[r²SCAN] orthorhombic manganese sulfide [Cmc2_1, no. 36], Sb at the S position, 1 in 16 (remark: doubtful: it includes the strain energy of another functional's geometry): substitution energy = 5.05 eV
[N12-SX] rhombohedral HfZr2S6 [R-3, no. 148], nanosheet, 1 layer: calculated smallest direct gap = 2.653 eV
[OFR2] tetragonal Ba4Zn4N [I4/mmm, no. 139], neutral missing N atom, 36-atom cell: density of states within about 0.4 eV of the Fermi level = 0.767 states/eV per atom
[r²SCAN] monoclinic Fe4Pt2Pd2Ni [C2/m, no. 12], (100)-oriented surface, 16.1 Å film: net magnetic moment = 1.65 μB per atom
[r²SCAN] trigonal Fe2Si3 [P-3m1, no. 164], Ru at the Fe position, 1 in 18: substitution energy = -0.29 eV
[r²SCAN] monoclinic ZrTi5C6 [C2/m, no. 12], P at the C position (site 1 of 2), 1 in 18: density of states within about 0.4 eV of the Fermi level = 0.157 states/eV per atom
[vdW-DF-cx] rhombohedral GeHfO3 [R3m, no. 160], Ag at the Ge position, 1 in 7: calculated widest gap near the Fermi level = 2.989 eV, calculated gap between filled and empty levels = 0.000 eV
[r2SCAN+D3(BJ)] rhombohedral Y2CBr2 [R-3m, no. 166], nanosheet, 3 layers: cleavage energy = 0.26 J/m²
[PBEsol] Sc5Si3 [P63/mcm], Cd substituting for Sc (15-fold site), 1 in 20: density of states within about 0.4 eV of the Fermi level = 0.682 states/eV per atom
[r²SCAN] tetragonal Zr5Ga3 [I4/mcm, no. 140], (101)-oriented surface, 4.8 Å film: work function = 3.59 eV
[rev-vdW-DF2] trigonal diplatinum silicide [P31m, no. 157], Al at the Pt position (11-fold site), 1 in 18 (remark: doubtful: it includes the strain energy of another functional's geometry): substitution energy = -0.02 eV
[r²SCAN] Ru4Si3Ge3 [C222]: volume = 14.5 Å³ per atom
[LDA] tetragonal SrNbIr2Al [I-4m2, no. 119], Zr at the Nb position, 1 in 5: density of states within about 0.4 eV of the Fermi level = 0.755 states/eV per atom
[HSE06] monoclinic CsAuTe2Se [C2/c, no. 15], (110)-oriented surface, 11.6 Å film: surface energy = 0.24 J/m²
[PBEsol] monoclinic Zn2Si3O8 [C2/m, no. 12], neutral Si antisite on the Zn site, 26-atom cell, from the pure elements: formation energy = 1.08 eV
[HSE06] orthorhombic Zr2TiSnO8 [C222, no. 21]: formation energy = -3.02 eV per atom
[PBEsol] tetragonal CaFeSn3 [I4mm, no. 107], (100)-oriented surface, 4.7 Å film: net magnetic moment = 0.41 μB per atom
[DD-r2SCANH] trigonal Cd2Hg3ZnS6 [P3m1, no. 156]: calculated widest gap near the Fermi level = 1.319 eV, calculated gap between filled and empty levels = 1.319 eV
[vdW-DF2] orthorhombic Ac4CoCl5 [Immm, no. 71], (100)-oriented surface, 4.0 Å film (remark: doubtful: it includes the strain energy of another functional's geometry): surface energy = 0.49 J/m²
[optB86b-vdW] orthorhombic Ti5C4N [Immm, no. 71]: density of states within about 0.4 eV of the Fermi level = 0.214 states/eV per atom
[LDA] orthorhombic ScAuSnS4 [Imma, no. 74] (remark: doubtful: it includes the strain energy of another functional's geometry): formation energy = -0.92 eV per atom
[r²SCAN] monoclinic Ta5W5Mo2 [C2/m, no. 12], neutral missing Ta atom (next to 2 Mo, 6 Ta and 6 W), 36-atom cell: largest shift of a host atom = 0.109 Å
[PBEsol] tetragonal Hf4Ir3Cu [I4/mmm, no. 139], Ni at the Ir position (8-fold site), 1 in 12: density of states within about 0.4 eV of the Fermi level = 0.659 states/eV per atom
[rev-vdW-DF2] hexagonal SrPtSb [P-6m2, no. 187], (11-20)-oriented surface, 4.5 Å film (remark: doubtful): density of states within about 0.2 eV of the Fermi level = 0.816 states/eV per atom